Formula, Space group, Case, Functional, Remark, Minimum vertical separation between the two highest valence bands near the VBM (HSE06) [eV], Average effective mass of the heavier carrier (HSE06) [mₑ]
ZnMoO2, C2/m, carriers: both, DFT-HSE06, without spin-orbit coupling, 0.05, 1.372